Relaxed structures from a DFT study of Mo on Si's site at the threading edge (a-type) dislocation in SiC (P63mc)

They can include metastable forms and reference structures, such as a clean host or a free molecule. Learned potentials proposed many of the starting structures, and made any amorphous part.

The defect in the dipole's cell (C240MoSi239, charge +1, net moment 1 μB), relaxed in r2SCAN:
480
Lattice="13.9724 -16.1839 0.0157 16.7774 16.1839 -0.0009 0 0 10.0766" pbc="T T T"
Si 3.004 -3.273 0.006
Si 8.898 -3.328 0.01
Si 11.847 -3.198 0.009
Si 9.944 -0.522 0.008
Si 12.96 -0.447 0.009
Si 16.02 -0.395 0.017
Si 26.495 -0.401 0.016
Si 23.323 -0.275 0.034
Si 4.051 2.108 0.012
Si 7.653 2.101 0.025
Si 10.854 2.244 0.006
Si 13.938 2.309 0.006
Si 9.013 4.916 0.003
Si 16.807 13.044 0.001
Si 4.8 -0.775 0.078
Si 7.106 -0.799 0.112
Si 19.178 -0.275 0.081
C 5.953 -3.475 1.849
C 22.639 2.535 1.841
C 19.751 2.558 1.841
C 14.849 -13.967 1.9
C 13.501 -11.274 1.898
C 16.632 -11.314 1.908
C 10.439 -11.241 1.888
C 9.004 -8.585 1.882
C 12.041 -8.601 1.892
C 15.117 -8.591 1.9
C 18.231 -8.57 1.905
C 21.332 -8.535 1.909
C 7.481 -6.008 1.876
C 10.502 -5.957 1.887
C 13.527 -5.904 1.895
C 16.61 -5.852 1.898
C 19.743 -5.74 1.907
C 22.878 -5.726 1.903
C 8.901 -3.358 1.886
C 3.016 -3.268 1.887
C 11.848 -3.221 1.897
C 14.878 -3.169 1.9
C 17.999 -3.073 1.901
C 24.59 -3.053 1.906
C 21.281 -2.921 1.875
C 7.284 -0.751 1.94
C 4.668 -0.686 1.927
C 1.829 -0.495 1.876
C 10.031 -0.541 1.888
C 12.975 -0.457 1.895
C 15.997 -0.403 1.904
C 26.516 -0.406 1.905
C 29.582 -0.444 1.9
C 23.401 -0.25 1.942
C 4.114 2.094 1.897
C 7.516 2.062 1.906
C 10.786 2.218 1.897
C 13.893 2.295 1.89
C 25.519 2.33 1.879
C 28.523 2.254 1.892
C 16.88 2.374 1.876
C 5.824 4.816 1.894
C 8.982 4.892 1.903
C 12.108 4.978 1.895
C 15.168 5.029 1.887
C 24.211 5.048 1.874
C 18.165 5.098 1.875
C 21.186 5.133 1.875
C 22.724 7.649 1.876
C 10.465 7.685 1.893
C 13.563 7.701 1.889
C 16.612 7.713 1.883
C 19.65 7.689 1.877
C 21.196 10.214 1.874
C 18.173 10.328 1.883
C 12.046 10.399 1.888
C 15.133 10.378 1.886
C 16.81 13.03 1.887
C 13.753 13.066 1.888
C 19.072 -0.223 1.966
Si 13.216 -14.859 2.527
Si 11.927 -12.157 2.525
Si 15.022 -12.185 2.524
Si 10.504 -9.483 2.524
Si 13.566 -9.494 2.526
Si 16.669 -9.498 2.526
Si 19.789 -9.51 2.526
Si 9 -6.853 2.523
Si 5.945 -6.818 2.521
Si 12.026 -6.835 2.525
Si 15.087 -6.791 2.525
Si 18.201 -6.725 2.525
Si 21.316 -6.675 2.527
Si 4.444 -4.252 2.515
Si 7.45 -4.293 2.516
Si 10.415 -4.207 2.523
Si 13.401 -4.12 2.525
Si 16.49 -4.048 2.524
Si 26.124 -3.994 2.532
Si 19.68 -3.877 2.524
Si 22.935 -3.883 2.538
Si 5.969 -1.776 2.512
Si 8.72 -1.612 2.523
Si 3.184 -1.508 2.534
Si 11.567 -1.437 2.522
Si 14.56 -1.381 2.519
Si 17.673 -1.284 2.516
Si 24.879 -1.28 2.546
Si 27.992 -1.344 2.532
Si 5.73 0.963 2.47
Si 9.292 1.183 2.507
Si 2.375 1.252 2.506
Si 12.446 1.32 2.517
Si 15.485 1.382 2.515
Si 26.938 1.366 2.526
Si 18.434 1.502 2.493
Si 23.967 1.5 2.515
Si 21.186 1.671 2.515
Si 4.215 3.911 2.501
Si 7.426 3.897 2.502
Si 10.598 4.022 2.513
Si 13.688 4.089 2.518
Si 16.712 4.149 2.513
Si 25.664 4.094 2.519
Si 22.676 4.245 2.514
Si 19.692 4.267 2.513
Si 8.929 6.728 2.516
Si 12.035 6.784 2.518
Si 15.103 6.808 2.519
Si 18.131 6.836 2.518
Si 21.182 6.847 2.52
Si 24.24 6.776 2.519
Si 19.662 9.413 2.52
Si 10.471 9.511 2.515
Si 13.582 9.489 2.517
Si 16.637 9.469 2.519
Si 15.25 12.149 2.518
Si 18.262 12.077 2.521
Si 17.057 14.804 2.517
Mo 21.478 -0.927 2.629
C 5.951 -1.865 4.328
C 21.171 1.737 4.326
C 13.264 -14.865 4.427
C 11.947 -12.167 4.421
C 15.039 -12.188 4.424
C 10.509 -9.496 4.415
C 13.573 -9.501 4.421
C 16.676 -9.498 4.428
C 19.792 -9.521 4.434
C 9.001 -6.868 4.406
C 5.941 -6.83 4.401
C 12.025 -6.848 4.416
C 15.084 -6.797 4.425
C 18.208 -6.723 4.432
C 21.321 -6.683 4.435
C 4.438 -4.281 4.387
C 7.451 -4.325 4.392
C 10.411 -4.235 4.406
C 13.382 -4.136 4.42
C 16.479 -4.055 4.429
C 26.148 -4.007 4.434
C 22.958 -3.922 4.447
C 19.711 -3.844 4.436
C 8.744 -1.691 4.403
C 3.227 -1.53 4.408
C 11.52 -1.465 4.417
C 14.492 -1.408 4.416
C 28.051 -1.358 4.426
C 17.567 -1.329 4.404
C 24.959 -1.304 4.427
C 21.875 -1.191 4.413
C 5.668 1.051 4.416
C 9.264 1.181 4.424
C 2.412 1.257 4.417
C 12.389 1.309 4.422
C 15.417 1.373 4.419
C 24.004 1.448 4.406
C 26.984 1.352 4.42
C 18.33 1.543 4.404
C 4.218 3.921 4.412
C 7.415 3.87 4.416
C 10.582 4.01 4.417
C 13.664 4.075 4.418
C 16.684 4.144 4.412
C 25.674 4.072 4.415
C 22.681 4.227 4.394
C 19.673 4.255 4.395
C 8.922 6.713 4.419
C 12.029 6.771 4.418
C 15.095 6.798 4.413
C 18.125 6.826 4.402
C 21.177 6.835 4.397
C 24.24 6.766 4.404
C 19.659 9.4 4.398
C 10.475 9.494 4.419
C 13.588 9.479 4.415
C 16.642 9.461 4.407
C 15.275 12.138 4.411
C 18.28 12.066 4.401
C 17.11 14.788 4.412
Si 14.882 -13.972 5.048
Si 10.451 -11.253 5.045
Si 13.515 -11.282 5.045
Si 16.638 -11.319 5.041
Si 9.003 -8.596 5.043
Si 12.042 -8.612 5.044
Si 15.116 -8.599 5.044
Si 18.232 -8.581 5.046
Si 21.33 -8.554 5.047
Si 7.477 -6.028 5.042
Si 10.494 -5.976 5.044
Si 13.514 -5.918 5.045
Si 16.6 -5.863 5.046
Si 19.749 -5.754 5.045
Si 22.898 -5.764 5.049
Si 5.948 -3.521 5.047
Si 8.889 -3.416 5.049
Si 3.042 -3.284 5.035
Si 11.815 -3.241 5.044
Si 14.841 -3.186 5.046
Si 4.783 -0.705 5.003
Si 23.549 -0.279 5.036
Si 7.5 2.018 5.04
Si 4.113 2.108 5.023
Si 10.751 2.211 5.041
Si 28.561 2.245 5.049
Si 13.837 2.288 5.047
Si 19.737 2.53 5.045
Si 22.639 2.489 5.035
Si 5.821 4.802 5.031
Si 8.97 4.866 5.029
Si 12.091 4.966 5.037
Si 15.146 5.027 5.041
Si 24.213 5.035 5.042
Si 18.155 5.094 5.041
Si 21.183 5.114 5.029
Si 22.719 7.638 5.039
Si 10.466 7.664 5.034
Si 13.562 7.692 5.038
Si 16.613 7.708 5.038
Si 19.65 7.681 5.037
Si 21.194 10.2 5.039
Si 18.184 10.321 5.036
Si 12.063 10.385 5.037
Si 15.149 10.37 5.037
Si 16.846 13.021 5.037
Si 13.795 13.058 5.036
Si 17.977 -3.089 5.054
Si 24.64 -3.073 5.058
Si 21.386 -2.982 5.061
Si 7.256 -1.012 5.097
Si 9.954 -0.558 5.066
Si 1.91 -0.504 5.058
Si 12.886 -0.468 5.051
Si 29.655 -0.451 5.055
Si 15.846 -0.385 5.059
Si 26.604 -0.412 5.05
Si 18.612 -0.09 5.129
Si 25.546 2.308 5.051
Si 16.803 2.399 5.059
C 14.868 -13.967 6.942
C 13.506 -11.27 6.934
C 16.63 -11.309 6.936
C 10.444 -11.242 6.93
C 9.007 -8.573 6.922
C 12.041 -8.594 6.931
C 15.115 -8.588 6.937
C 18.233 -8.579 6.944
C 21.333 -8.547 6.946
C 7.483 -5.996 6.916
C 10.493 -5.943 6.925
C 13.519 -5.898 6.934
C 16.609 -5.853 6.942
C 19.745 -5.746 6.943
C 22.876 -5.732 6.948
C 5.949 -3.498 6.907
C 3.036 -3.28 6.904
C 8.866 -3.346 6.915
C 11.811 -3.217 6.928
C 14.856 -3.167 6.935
C 17.994 -3.078 6.944
C 5.127 -0.784 6.876
C 6.766 -0.806 6.891
C 2.032 -0.509 6.939
C 9.803 -0.546 6.943
C 12.867 -0.465 6.936
C 29.675 -0.45 6.942
C 15.906 -0.41 6.939
C 26.597 -0.415 6.939
C 18.94 -0.316 6.898
C 23.548 -0.326 6.908
C 4.11 2.113 6.927
C 7.587 2.092 6.938
C 10.798 2.231 6.937
C 28.546 2.25 6.937
C 13.879 2.294 6.938
C 25.527 2.309 6.934
C 16.869 2.361 6.94
C 19.748 2.571 6.902
C 22.64 2.554 6.893
C 5.832 4.797 6.933
C 8.997 4.903 6.925
C 12.112 4.987 6.929
C 15.168 5.032 6.928
C 18.163 5.114 6.916
C 24.213 5.063 6.917
C 21.185 5.173 6.897
C 10.469 7.687 6.93
C 13.567 7.706 6.928
C 16.614 7.724 6.921
C 19.647 7.709 6.912
C 22.724 7.672 6.914
C 21.194 10.223 6.912
C 18.179 10.337 6.916
C 12.049 10.401 6.93
C 15.143 10.385 6.924
C 16.842 13.033 6.92
C 13.773 13.068 6.925
C 24.591 -3.058 6.95
C 21.298 -2.865 6.951
Si 4.574 -2.493 7.546
Si 22.335 0.861 7.542
Si 21.201 3.484 7.548
Si 16.524 -13.112 7.57
Si 13.361 -13.047 7.569
Si 11.995 -10.365 7.565
Si 15.084 -10.391 7.565
Si 18.229 -10.435 7.567
Si 8.971 -10.306 7.564
Si 7.49 -7.709 7.562
Si 10.523 -7.698 7.564
Si 13.567 -7.69 7.564
Si 16.659 -7.676 7.566
Si 19.773 -7.619 7.566
Si 22.875 -7.588 7.571
Si 5.954 -5.181 7.563
Si 8.96 -5.092 7.567
Si 11.964 -5.002 7.564
Si 15.018 -4.969 7.564
Si 18.126 -4.897 7.564
Si 24.485 -4.861 7.569
Si 21.304 -4.787 7.564
Si 7.336 -2.543 7.57
Si 10.241 -2.327 7.566
Si 13.25 -2.256 7.564
Si 16.32 -2.206 7.566
Si 26.253 -2.188 7.57
Si 19.499 -2.082 7.555
Si 23.07 -2.072 7.569
Si 3.754 0.34 7.568
Si 8.084 0.338 7.588
Si 0.56 0.447 7.561
Si 11.228 0.455 7.572
Si 14.283 0.517 7.576
Si 25.164 0.548 7.572
Si 28.211 0.484 7.573
Si 17.279 0.607 7.599
Si 20.118 0.892 7.552
Si 5.841 2.926 7.571
Si 9.126 3.094 7.56
Si 12.278 3.196 7.564
Si 27.083 3.181 7.568
Si 15.319 3.261 7.573
Si 24.141 3.337 7.558
Si 18.259 3.389 7.564
Si 7.389 5.773 7.554
Si 10.521 5.864 7.556
Si 13.616 5.92 7.56
Si 16.645 5.975 7.56
Si 19.662 5.996 7.558
Si 22.719 5.961 7.559
Si 21.189 8.513 7.559
Si 12.02 8.6 7.556
Si 15.098 8.615 7.557
Si 18.142 8.595 7.557
Si 19.725 11.16 7.556
Si 13.632 11.288 7.555
Si 16.701 11.264 7.556
Si 18.42 13.902 7.556
Si 15.378 13.961 7.555
C 8.96 -10.3 9.444
C 7.493 -7.694 9.442
C 5.958 -5.15 9.434
C 8.978 -5.074 9.45
C 4.517 -2.478 9.429
C 7.395 -2.5 9.437
C 3.562 0.369 9.436
C 8.285 0.378 9.444
C 20.413 0.881 9.436
C 22.037 0.87 9.43
C 24.109 3.339 9.424
C 18.3 3.387 9.426
C 21.203 3.528 9.412
C 16.659 5.978 9.445
C 19.666 6.011 9.436
C 22.722 5.977 9.435
C 21.194 8.524 9.439
C 15.096 8.621 9.45
C 18.138 8.601 9.444
C 19.711 11.166 9.445
C 16.683 11.274 9.449
C 18.368 13.914 9.447
C 15.326 13.97 9.45
C 14.43 -15.725 9.461
C 16.494 -13.102 9.473
C 13.322 -13.037 9.463
C 11.982 -10.356 9.457
C 15.074 -10.382 9.466
C 18.23 -10.433 9.473
C 10.526 -7.689 9.451
C 13.57 -7.678 9.461
C 16.664 -7.667 9.467
C 19.773 -7.604 9.472
C 22.875 -7.576 9.475
C 11.983 -4.984 9.458
C 15.038 -4.952 9.462
C 18.141 -4.879 9.466
C 21.302 -4.777 9.465
C 24.468 -4.85 9.47
C 10.295 -2.302 9.454
C 13.306 -2.238 9.46
C 16.377 -2.187 9.465
C 26.198 -2.181 9.469
C 19.557 -2.065 9.47
C 23.004 -2.073 9.477
C 11.345 0.477 9.454
C 14.395 0.529 9.463
C 28.12 0.492 9.465
C 17.459 0.596 9.476
C 25.023 0.555 9.469
C 5.847 2.887 9.468
C 9.163 3.111 9.467
C 12.325 3.211 9.461
C 27.043 3.191 9.452
C 15.371 3.27 9.454
C 7.392 5.779 9.461
C 10.535 5.877 9.461
C 13.632 5.93 9.454
C 12.018 8.611 9.455
C 13.612 11.298 9.451
Si 14.817 -13.962 10.087
Si 13.487 -11.263 10.085
Si 16.613 -11.305 10.088
Si 10.426 -11.23 10.081
Si 9.001 -8.564 10.081
Si 12.036 -8.586 10.082
Si 15.111 -8.582 10.083
Si 18.231 -8.577 10.084
Si 21.333 -8.541 10.087
Si 7.483 -5.973 10.081
Si 10.501 -5.934 10.082
Si 13.528 -5.886 10.082
Si 16.616 -5.844 10.08
Si 19.743 -5.75 10.081
Si 22.877 -5.729 10.08
Si 5.949 -3.434 10.064
Si 14.888 -3.151 10.083
Si 18.022 -3.061 10.077
Si 24.562 -3.042 10.083
Si 21.283 -2.912 10.058
Si 1.9 -0.498 10.07
Si 29.591 -0.44 10.089
Si 25.473 2.329 10.077
Si 28.496 2.259 10.084
Si 16.94 2.378 10.078
Si 19.821 2.565 10.06
Si 22.584 2.552 10.06
Si 5.832 4.795 10.071
Si 12.133 4.999 10.079
Si 15.19 5.046 10.078
Si 18.189 5.119 10.076
Si 24.197 5.066 10.075
Si 21.19 5.194 10.081
Si 10.476 7.695 10.074
Si 13.572 7.716 10.075
Si 16.62 7.73 10.077
Si 19.652 7.724 10.078
Si 22.729 7.685 10.078
Si 21.199 10.245 10.078
Si 18.17 10.342 10.077
Si 12.043 10.411 10.071
Si 15.133 10.394 10.075
Si 13.74 13.08 10.074

The defect in the dipole's cell (C240MoSi239, charge -1, net moment 1 μB), relaxed in r2SCAN:
480
Lattice="13.9724 -16.1839 0.0157 16.7774 16.1839 -0.0009 0 0 10.0766" pbc="T T T"
Si 19.751 -5.744 0.014
Si 22.873 -5.729 0.018
Si 3.004 -3.272 0.006
Si 8.901 -3.33 0.009
Si 11.852 -3.198 0.007
Si 24.553 -3.038 0.026
Si 21.297 -2.902 0.042
Si 9.948 -0.523 0.006
Si 26.487 -0.398 0.031
Si 29.588 -0.439 0.017
Si 4.05 2.109 0.011
Si 7.652 2.099 0.022
Si 25.464 2.322 0.011
Si 28.488 2.258 0.012
Si 9.012 4.914 0.001
Si 12.036 10.414 -0.001
Si 16.804 13.046 0.002
Si 13.733 13.083 0.003
Si 4.803 -0.775 0.077
Si 7.109 -0.801 0.111
Si 19.172 -0.261 0.084
Si 23.309 -0.283 0.095
C 5.954 -3.474 1.849
C 19.744 2.58 1.828
C 14.846 -13.966 1.901
C 13.498 -11.273 1.899
C 16.629 -11.314 1.908
C 10.434 -11.241 1.891
C 9.002 -8.586 1.883
C 12.04 -8.601 1.893
C 15.116 -8.589 1.901
C 18.23 -8.572 1.907
C 21.331 -8.542 1.91
C 7.482 -6.008 1.876
C 10.503 -5.959 1.887
C 13.528 -5.904 1.895
C 16.613 -5.849 1.9
C 19.742 -5.748 1.913
C 22.882 -5.738 1.913
C 8.904 -3.362 1.885
C 3.018 -3.267 1.888
C 11.849 -3.223 1.895
C 14.88 -3.167 1.897
C 18.002 -3.065 1.901
C 24.583 -3.058 1.918
C 21.297 -2.939 1.918
C 7.29 -0.758 1.938
C 4.672 -0.685 1.926
C 1.833 -0.494 1.877
C 10.031 -0.543 1.885
C 12.969 -0.457 1.889
C 15.979 -0.397 1.892
C 26.524 -0.406 1.915
C 29.587 -0.443 1.903
C 19.011 -0.184 1.947
C 4.109 2.095 1.897
C 7.511 2.059 1.904
C 10.782 2.215 1.893
C 13.888 2.297 1.881
C 25.509 2.332 1.887
C 28.519 2.255 1.896
C 16.866 2.389 1.857
C 22.628 2.542 1.851
C 5.821 4.814 1.893
C 8.98 4.887 1.901
C 12.105 4.976 1.89
C 15.162 5.035 1.879
C 24.204 5.048 1.877
C 18.159 5.108 1.867
C 21.184 5.141 1.871
C 10.466 7.678 1.894
C 13.561 7.702 1.887
C 16.609 7.718 1.88
C 19.649 7.693 1.875
C 22.723 7.652 1.875
C 21.197 10.216 1.874
C 18.173 10.33 1.882
C 12.045 10.397 1.892
C 15.132 10.38 1.886
C 16.811 13.031 1.889
C 13.751 13.066 1.893
C 23.429 -0.245 1.956
Si 13.208 -14.859 2.53
Si 11.92 -12.159 2.527
Si 15.018 -12.184 2.525
Si 10.501 -9.487 2.525
Si 13.565 -9.493 2.526
Si 16.67 -9.496 2.526
Si 19.789 -9.509 2.526
Si 9 -6.856 2.523
Si 5.945 -6.82 2.521
Si 12.029 -6.835 2.524
Si 15.093 -6.786 2.525
Si 18.209 -6.719 2.527
Si 21.32 -6.673 2.53
Si 4.445 -4.252 2.515
Si 7.452 -4.294 2.515
Si 10.419 -4.209 2.522
Si 13.409 -4.117 2.523
Si 16.504 -4.035 2.523
Si 26.11 -3.99 2.538
Si 19.713 -3.857 2.526
Si 22.901 -3.864 2.539
Si 5.973 -1.775 2.511
Si 8.724 -1.617 2.521
Si 3.186 -1.506 2.534
Si 11.57 -1.437 2.519
Si 14.561 -1.376 2.515
Si 17.661 -1.267 2.512
Si 24.846 -1.271 2.55
Si 27.988 -1.341 2.536
Si 5.72 0.97 2.47
Si 9.292 1.18 2.504
Si 2.37 1.254 2.506
Si 12.447 1.32 2.512
Si 15.486 1.384 2.507
Si 26.922 1.362 2.531
Si 18.424 1.528 2.482
Si 23.942 1.473 2.521
Si 21.172 1.657 2.505
Si 4.211 3.913 2.501
Si 7.424 3.896 2.5
Si 10.597 4.02 2.509
Si 13.687 4.088 2.511
Si 25.654 4.085 2.522
Si 16.707 4.153 2.503
Si 22.666 4.235 2.518
Si 19.688 4.272 2.506
Si 8.928 6.727 2.515
Si 12.033 6.782 2.516
Si 15.1 6.81 2.514
Si 18.128 6.838 2.514
Si 21.18 6.846 2.518
Si 24.236 6.77 2.52
Si 19.661 9.413 2.519
Si 10.464 9.51 2.517
Si 13.577 9.491 2.518
Si 16.634 9.472 2.518
Si 18.261 12.078 2.521
Si 15.245 12.151 2.52
Si 17.056 14.806 2.518
Mo 21.258 -0.817 2.829
C 5.956 -1.863 4.328
C 21.114 1.604 4.337
C 13.259 -14.864 4.43
C 11.942 -12.167 4.423
C 15.036 -12.187 4.425
C 10.507 -9.498 4.416
C 13.572 -9.499 4.422
C 16.675 -9.497 4.429
C 19.791 -9.523 4.435
C 9 -6.872 4.406
C 5.942 -6.83 4.401
C 12.027 -6.848 4.416
C 15.088 -6.793 4.425
C 18.21 -6.722 4.435
C 21.323 -6.691 4.439
C 4.44 -4.279 4.387
C 7.453 -4.325 4.392
C 10.415 -4.237 4.405
C 13.388 -4.133 4.419
C 16.49 -4.043 4.429
C 26.154 -4.013 4.44
C 19.722 -3.846 4.444
C 8.752 -1.695 4.402
C 3.231 -1.528 4.408
C 11.529 -1.465 4.415
C 14.51 -1.4 4.412
C 28.057 -1.357 4.431
C 17.598 -1.293 4.403
C 24.978 -1.31 4.439
C 5.66 1.053 4.415
C 9.263 1.178 4.422
C 2.409 1.258 4.418
C 12.388 1.307 4.417
C 15.414 1.372 4.41
C 23.989 1.433 4.417
C 26.976 1.351 4.426
C 18.311 1.578 4.381
C 4.214 3.922 4.412
C 7.413 3.868 4.415
C 10.581 4.007 4.414
C 13.664 4.073 4.411
C 25.666 4.066 4.418
C 16.677 4.154 4.402
C 22.663 4.198 4.398
C 19.669 4.268 4.386
C 8.922 6.709 4.419
C 12.031 6.766 4.416
C 15.094 6.802 4.409
C 18.122 6.833 4.398
C 21.178 6.836 4.396
C 24.233 6.755 4.406
C 19.66 9.402 4.397
C 10.483 9.479 4.423
C 13.591 9.478 4.416
C 16.643 9.464 4.406
C 15.277 12.139 4.413
C 18.282 12.068 4.401
C 17.113 14.79 4.414
C 22.979 -3.961 4.453
C 21.995 -1.28 4.486
Si 14.874 -13.972 5.049
Si 10.439 -11.26 5.046
Si 13.508 -11.282 5.045
Si 16.634 -11.317 5.041
Si 8.996 -8.605 5.043
Si 12.039 -8.614 5.044
Si 15.117 -8.595 5.044
Si 18.233 -8.575 5.046
Si 21.331 -8.55 5.048
Si 7.477 -6.03 5.042
Si 10.495 -5.98 5.043
Si 13.518 -5.915 5.043
Si 16.609 -5.851 5.046
Si 19.756 -5.739 5.047
Si 5.95 -3.521 5.046
Si 8.894 -3.419 5.048
Si 3.043 -3.282 5.035
Si 11.822 -3.241 5.042
Si 14.854 -3.177 5.041
Si 17.999 -3.061 5.048
Si 4.788 -0.702 5.002
Si 12.907 -0.47 5.045
Si 15.906 -0.392 5.041
Si 18.826 -0.071 5.014
Si 7.501 2.017 5.038
Si 4.107 2.11 5.023
Si 10.755 2.208 5.037
Si 13.846 2.281 5.038
Si 16.807 2.397 5.042
Si 22.58 2.427 5.018
Si 19.739 2.527 5.009
Si 5.819 4.805 5.031
Si 8.971 4.866 5.027
Si 12.095 4.962 5.032
Si 15.148 5.027 5.033
Si 24.194 5.012 5.041
Si 18.154 5.093 5.03
Si 21.179 5.107 5.024
Si 22.717 7.634 5.038
Si 10.47 7.661 5.034
Si 13.563 7.692 5.035
Si 16.612 7.709 5.034
Si 19.649 7.678 5.034
Si 21.194 10.199 5.039
Si 18.184 10.321 5.035
Si 12.063 10.383 5.039
Si 15.147 10.371 5.037
Si 16.845 13.022 5.037
Si 13.792 13.059 5.039
Si 22.908 -5.772 5.052
Si 24.638 -3.077 5.059
Si 21.433 -2.984 5.07
Si 7.265 -1.017 5.096
Si 9.963 -0.561 5.063
Si 1.91 -0.504 5.058
Si 29.651 -0.453 5.057
Si 26.596 -0.42 5.054
Si 23.535 -0.316 5.057
Si 28.548 2.241 5.051
Si 25.521 2.295 5.054
C 14.865 -13.966 6.943
C 13.504 -11.27 6.935
C 16.627 -11.309 6.937
C 10.441 -11.244 6.932
C 9.005 -8.577 6.923
C 12.04 -8.594 6.931
C 15.116 -8.586 6.937
C 18.233 -8.579 6.945
C 21.333 -8.55 6.947
C 7.483 -5.997 6.916
C 10.494 -5.944 6.925
C 13.521 -5.897 6.933
C 16.613 -5.849 6.942
C 19.749 -5.747 6.948
C 5.951 -3.498 6.907
C 3.037 -3.279 6.905
C 8.869 -3.348 6.914
C 11.815 -3.217 6.926
C 14.861 -3.165 6.932
C 18.003 -3.071 6.944
C 5.13 -0.784 6.876
C 6.771 -0.808 6.889
C 2.034 -0.508 6.94
C 9.808 -0.547 6.94
C 12.874 -0.465 6.931
C 15.916 -0.411 6.925
C 26.602 -0.414 6.947
C 29.678 -0.449 6.945
C 18.956 -0.309 6.862
C 23.57 -0.326 6.939
C 4.107 2.114 6.926
C 7.587 2.09 6.936
C 10.798 2.229 6.933
C 28.543 2.25 6.94
C 13.879 2.293 6.929
C 25.524 2.306 6.939
C 16.868 2.362 6.924
C 22.63 2.543 6.887
C 19.748 2.574 6.882
C 5.831 4.796 6.932
C 8.996 4.9 6.923
C 12.112 4.984 6.925
C 15.166 5.033 6.921
C 18.16 5.117 6.908
C 24.207 5.058 6.917
C 21.182 5.173 6.894
C 10.47 7.682 6.93
C 13.566 7.706 6.926
C 16.613 7.726 6.918
C 19.646 7.71 6.91
C 22.723 7.672 6.913
C 21.194 10.224 6.912
C 18.179 10.338 6.915
C 12.05 10.399 6.934
C 15.142 10.387 6.925
C 16.843 13.034 6.921
C 13.774 13.069 6.929
C 22.879 -5.74 6.955
C 24.593 -3.061 6.959
C 21.309 -2.883 6.969
Si 4.576 -2.493 7.546
Si 20.124 0.892 7.541
Si 18.261 3.384 7.547
Si 21.197 3.475 7.541
Si 16.52 -13.111 7.57
Si 13.354 -13.048 7.57
Si 11.989 -10.367 7.566
Si 15.081 -10.389 7.565
Si 18.228 -10.432 7.567
Si 8.963 -10.313 7.564
Si 7.488 -7.713 7.562
Si 10.521 -7.702 7.564
Si 13.567 -7.688 7.564
Si 16.661 -7.67 7.565
Si 19.775 -7.612 7.568
Si 22.876 -7.586 7.574
Si 5.954 -5.182 7.563
Si 8.961 -5.095 7.567
Si 11.967 -5.003 7.562
Si 15.024 -4.964 7.563
Si 18.135 -4.886 7.565
Si 24.482 -4.86 7.576
Si 21.309 -4.778 7.581
Si 7.34 -2.545 7.569
Si 10.246 -2.329 7.563
Si 13.259 -2.255 7.56
Si 16.334 -2.199 7.56
Si 26.247 -2.186 7.577
Si 19.516 -2.066 7.554
Si 23.07 -2.069 7.592
Si 3.754 0.34 7.567
Si 8.089 0.337 7.585
Si 0.556 0.446 7.562
Si 11.238 0.453 7.567
Si 14.302 0.513 7.564
Si 25.162 0.543 7.592
Si 28.205 0.481 7.577
Si 17.313 0.594 7.56
Si 22.341 0.851 7.56
Si 5.84 2.927 7.569
Si 9.129 3.093 7.557
Si 12.284 3.193 7.558
Si 27.072 3.176 7.572
Si 15.326 3.256 7.561
Si 24.127 3.324 7.556
Si 7.389 5.775 7.554
Si 10.523 5.863 7.554
Si 13.617 5.919 7.555
Si 16.645 5.973 7.553
Si 19.661 5.991 7.553
Si 22.714 5.955 7.557
Si 21.187 8.51 7.557
Si 12.019 8.601 7.557
Si 15.097 8.615 7.556
Si 18.141 8.593 7.554
Si 19.725 11.159 7.556
Si 13.628 11.29 7.558
Si 16.699 11.265 7.556
Si 18.418 13.902 7.556
Si 15.374 13.962 7.557
C 8.956 -10.303 9.445
C 7.492 -7.694 9.441
C 5.959 -5.15 9.434
C 8.978 -5.075 9.449
C 4.519 -2.478 9.429
C 7.397 -2.503 9.435
C 3.565 0.368 9.435
C 8.285 0.376 9.442
C 11.345 0.475 9.449
C 17.454 0.604 9.447
C 20.407 0.89 9.43
C 22.035 0.865 9.444
C 15.366 3.275 9.441
C 24.103 3.335 9.425
C 18.296 3.393 9.411
C 21.203 3.53 9.405
C 13.629 5.931 9.449
C 16.656 5.981 9.438
C 19.663 6.014 9.431
C 22.721 5.979 9.434
C 21.193 8.526 9.438
C 15.094 8.623 9.448
C 18.137 8.603 9.442
C 19.711 11.167 9.445
C 16.683 11.275 9.45
C 18.369 13.914 9.447
C 14.432 -15.724 9.462
C 16.492 -13.102 9.473
C 13.321 -13.036 9.465
C 11.979 -10.356 9.458
C 15.073 -10.381 9.467
C 18.228 -10.434 9.473
C 10.524 -7.691 9.452
C 13.569 -7.677 9.461
C 16.665 -7.665 9.467
C 19.773 -7.607 9.474
C 22.875 -7.583 9.477
C 11.983 -4.985 9.457
C 15.04 -4.95 9.461
C 18.145 -4.876 9.468
C 24.467 -4.851 9.477
C 21.304 -4.779 9.48
C 10.296 -2.304 9.453
C 13.307 -2.238 9.457
C 16.38 -2.184 9.461
C 26.197 -2.18 9.477
C 19.563 -2.055 9.478
C 23.005 -2.075 9.5
C 14.393 0.531 9.453
C 28.123 0.493 9.469
C 25.028 0.561 9.483
C 5.845 2.885 9.466
C 9.161 3.109 9.464
C 12.323 3.21 9.455
C 27.04 3.192 9.456
C 7.39 5.774 9.461
C 10.533 5.874 9.459
C 12.016 8.609 9.456
C 13.61 11.298 9.454
C 15.326 13.97 9.453
Si 14.813 -13.961 10.088
Si 13.484 -11.263 10.086
Si 16.612 -11.304 10.088
Si 10.42 -11.234 10.084
Si 8.998 -8.569 10.081
Si 12.036 -8.587 10.083
Si 15.113 -8.579 10.084
Si 18.233 -8.573 10.085
Si 21.333 -8.54 10.089
Si 7.483 -5.976 10.081
Si 10.503 -5.936 10.082
Si 13.533 -5.884 10.082
Si 16.624 -5.836 10.082
Si 5.951 -3.435 10.064
Si 14.898 -3.145 10.081
Si 18.036 -3.049 10.082
Si 1.9 -0.497 10.07
Si 12.966 -0.446 10.081
Si 16.028 -0.388 10.083
Si 10.855 2.243 10.078
Si 13.941 2.308 10.073
Si 16.94 2.377 10.06
Si 22.576 2.545 10.072
Si 19.818 2.57 10.055
Si 5.831 4.795 10.071
Si 12.132 4.998 10.074
Si 15.188 5.045 10.07
Si 18.186 5.117 10.068
Si 24.19 5.057 10.078
Si 21.188 5.19 10.079
Si 10.473 7.693 10.075
Si 13.568 7.717 10.073
Si 16.617 7.73 10.073
Si 19.65 7.722 10.076
Si 22.727 7.682 10.077
Si 21.198 10.243 10.077
Si 18.168 10.343 10.077
Si 15.128 10.395 10.075
